Computed values

## Ag, +1.5% biaxial strain in the (110) plane
r2SCAN results
N(E) within ~0.2 eV of E_F: 0.260 states/eV per atom
avg. Fermi velocity v_F: 14.66 10⁵ m/s
total energy per atom referenced to zero strain: 3.270 meV per atom
average in-plane normal stress (+ tensile, − compressive): 2.235 GPa

## Mg3Y4Ag (space group P4/mmm), -0.5% biaxial strain in the (110) plane
PBEsol results
N(E) within ~0.2 eV of E_F: 1.065 states/eV per atom
total energy per atom referenced to zero strain: 0.448 meV per atom
average in-plane normal stress (+ tensile, − compressive): -0.527 GPa

## Ga2B3NSb4 (space group R3m)
r2SCAN results
N(E) within ~0.2 eV of E_F: 0.263 states/eV per atom

## Au2Ag2In (space group C2/c)
HSE06 results
N(E) within ~0.2 eV of E_F: 0.269 states/eV per atom

## TiNi2Pt (space group P4/mmm), -3% biaxial strain in the (001) plane
rSCAN results
remark: doubtful: the average over energy may be far from the value at the Fermi level itself, and can even change the other way
N(E) within ~0.2 eV of E_F: 0.224 states/eV per atom

## Y2Ni3ZnGe4 (space group P-4m2), at 16 GPa
LDA results
N(E) within ~0.2 eV of E_F: 0.324 states/eV per atom

## Pt3SSe3Te2 (space group Cm), -1% biaxial strain in the (001) plane
PBEsol results
N(E) within ~0.2 eV of E_F: 0.311 states/eV per atom
total energy per atom referenced to zero strain: 2.434 meV per atom
average in-plane normal stress (+ tensile, − compressive): -1.843 GPa

## MgZrAu (space group P-62m), on the lattice of MgZrPd
MS0 results
N(E) within ~0.2 eV of E_F: 0.632 states/eV per atom

## Rh7Cd (space group Fm-3m)
r2SCAN results
N(E) within ~0.2 eV of E_F: 1.153 states/eV per atom
G_VRH: 123.7 GPa
Young's modulus E in the Hill approximation: 317.7 GPa
elastic constant C11: 359.6 GPa
elastic constant C12: 188.2 GPa
elastic constant C44: 158.1 GPa

## Sc2Ag2Cu2MgIn (space group P-4m2)
r2SCAN results
N(E) within ~0.2 eV of E_F: 0.514 states/eV per atom
G_VRH: 37.40 GPa
Young's modulus E in the Hill approximation: 98.78 GPa
elastic constant C11: 155.4 GPa
elastic constant C12: 41.81 GPa
elastic constant C13: 79.26 GPa

## PuPt2Si2 (space group P4/nmm), +1.5% biaxial strain in the (001) plane
PBEsol+SOC results
remark: not the ground state
N(E) within ~0.2 eV of E_F: 1.628 states/eV per atom
largest atomic spin magnetic moment: 4.604 μ_B
maximum magnitude of the site-projected orbital moment: 2.938 μ_B

## Ca6Cd2N (space group Fm-3m), +1% biaxial strain in the (111) plane
PBEsol results
N(E) within ~0.2 eV of E_F: 0.837 states/eV per atom
total energy per atom referenced to zero strain: 1.190 meV per atom
average in-plane normal stress (+ tensile, − compressive): 0.692 GPa

## MnAgCuAl (space group F-43m), +2% biaxial strain in the (001) plane, other dimensions held
r2SCAN results
N(E) within ~0.2 eV of E_F: 0.347 states/eV per atom
avg. Fermi velocity v_F: 8.229 10⁵ m/s
degree of spin polarisation around E_F: -23.47 %
largest atomic spin magnetic moment: 3.942 μ_B
total energy per atom referenced to zero strain: 8.153 meV per atom
average in-plane normal stress (+ tensile, − compressive): 4.219 GPa

## Au2Ag3 (space group Immm), +3.6% shear strain between [010] and [100]
r2SCAN results
N(E) within ~0.2 eV of E_F: 0.236 states/eV per atom
total energy per atom referenced to zero strain: 2.955 meV per atom
τ: 1.463 GPa

## Ta5Sb (space group Cmmm)
HSE06 results
N(E) within ~0.2 eV of E_F: 0.515 states/eV per atom

## UCuSn (space group P6_3/mmc), +2% biaxial strain in the (0001) plane
AM05 results
N(E) within ~0.2 eV of E_F: 1.397 states/eV per atom
degree of spin polarisation around E_F: 38.04 %
largest atomic spin magnetic moment: 2.374 μ_B

## TiZrNiSi3 (space group Amm2)
r2SCAN results
N(E) within ~0.2 eV of E_F: 0.529 states/eV per atom

## LaCoPdSb2 (space group P4/nmm)
r2SCAN results
N(E) within ~0.2 eV of E_F: 0.407 states/eV per atom

## In2ZnSiO4 (space group C2/m)
WC results
N(E) within ~0.2 eV of E_F: 0.034 states/eV per atom

## Fe5Si (space group P-3m1), -1% biaxial strain in the (0001) plane
r²SCAN+rVV10 results
N(E) within ~0.2 eV of E_F: 0.647 states/eV per atom
degree of spin polarisation around E_F: -44.25 %
largest atomic spin magnetic moment: 2.626 μ_B

## Ta2SiC (space group P6_3/mmc), on the lattice of Zr2SiC
LAK results
N(E) within ~0.2 eV of E_F: 0.368 states/eV per atom

## Ti5Ta4Ir (space group P4/mmm)
PBEsol results
N(E) within ~0.2 eV of E_F: 1.525 states/eV per atom

## NbAg4 (space group R-3m)
PBEsol results
N(E) within ~0.2 eV of E_F: 0.511 states/eV per atom

## Pb2CaNAs (space group P4/mmm)
HSE06 results
N(E) within ~0.2 eV of E_F: 0.212 states/eV per atom

## Ti2MoCu (space group Fm-3m)
r2SCAN results
N(E) within ~0.2 eV of E_F: 0.759 states/eV per atom
avg. Fermi velocity v_F: 3.756 10⁵ m/s

## AuAg4 (space group Immm)
HSE06 results
N(E) within ~0.2 eV of E_F: 0.212 states/eV per atom

## Ni7Ge (space group P-6m2), +1.2% biaxial strain in the (0001) plane
r2SCAN results
N(E) within ~0.2 eV of E_F: 1.250 states/eV per atom
degree of spin polarisation around E_F: -69.80 %
largest atomic spin magnetic moment: 0.800 μ_B

## RuCo4Cu3 (space group Pmmm)
r2SCAN results
N(E) within ~0.2 eV of E_F: 0.558 states/eV per atom
degree of spin polarisation around E_F: -44.55 %
largest atomic spin magnetic moment: 1.991 μ_B

## RhCu3Ag2 (space group Amm2)
BEEF-vdW results
N(E) within ~0.2 eV of E_F: 0.350 states/eV per atom

## PdPtAgZn (space group I4/mmm)
LDA results
N(E) within ~0.2 eV of E_F: 0.338 states/eV per atom

## In3Ag2Co2Sb3 (space group P3m1), -2.4% uniaxial strain along [1-100]
rVV10 results
N(E) within ~0.2 eV of E_F: 0.547 states/eV per atom

## AgCu (space group P4/mmm)
HSE06 results
N(E) within ~0.2 eV of E_F: 0.223 states/eV per atom
avg. Fermi velocity v_F: 15.01 10⁵ m/s